Ca2Pd3ZnSi4 [P-4m2] | r²SCAN | unscreened plasma energy of free electrons 5.42 eV | least unscreened plasma energy over polarisations 4.37 eV | lowest plasmon 15.40 eV | plasmonic quality −ε1/ε2 at 633 nm 0.88 | sunlight absorbed by an opaque piece 34 % | daylight through a 10 nm film 41 %
C13H13CuKN2O3S [P-1] | r2SCAN+rVV10 | theoretical band gap 1.6 eV
BaSrCeCrO6 [P1] | HSE | theoretical band gap 2.4 eV
PdAgZnIn [F-43m] | r²SCAN | volume 17 Å³ per atom
Y2Ni4Ge3Si [P-4m2] | r²SCAN | mean Bader charge (Y) 1.74 e | mean Bader charge (Ni) -0.58 e | mean Bader charge (Ge) -0.40 e | mean Bader charge (Si) 0.03 e
LuCoIr2B2 [Cmmm] | r²SCAN | mean interband ε2 from 800 to 2500 nm 32
LiZnAcF6 [P312] | r²SCAN | theoretical least direct gap 6.10 eV | theoretical band gap with spin-orbit coupling 6.02 eV
GeAs4Se8 [F-43m] | r2SCAN + SOC | valence spin splitting 2 meV | valence spin splitting coefficient α 0.07 eV Å | conduction spin splitting 0.00 meV
TiPd6In5 [Cmmm] | r²SCAN | permittivity at 633 nm (ε1) -9.4 | permittivity at 633 nm (ε2) 20
Pb2ZrTiO6 [Pm] | r²SCAN | nearest neighbours (Ti–O) 1.74 Å | nearest neighbours (Zr–O) 1.95 Å | nearest neighbours (Pb–O) 2.41 Å
CsCoScF6 [C2/m] | r2SCAN+U | distance to the next valence band of its spin 0.09 eV
BaCrSbO6 [P312] | r2SCAN+U | distance to the next valence band of its spin 0.49 eV
NaCu(IO3)3 [P-1] | r2SCAN shifted to the HSE06 gap | onset of direct absorption at 1 per μm 3.97 eV | theoretical onset above band gap 0.31 eV | onset of direct absorption at 10 per μm 5.49 eV | direct absorption at 589 nm 0.00 per μm | efficiency of an ideal solar cell 0.5 μm thick by direct absorption 0.0 %
Ca2Ir3Zn [R-3m] | r²SCAN | plasma frequency 3.47 eV | rms Fermi velocity 3.62 ×10⁵ m/s | resistivity times mean free path 15.7 ×10⁻¹⁶ Ω m² | lowest plasma frequency 3.18 eV | highest plasma frequency 3.61 eV | resistivity times mean free path along best axis 13.9 ×10⁻¹⁶ Ω m²
In2(TeO3)3 [Pnma] | HSE | theoretical band gap 4.3 eV
Cs2AmO4 [I4/mmm] | r²SCAN | volume 20 Å³ per atom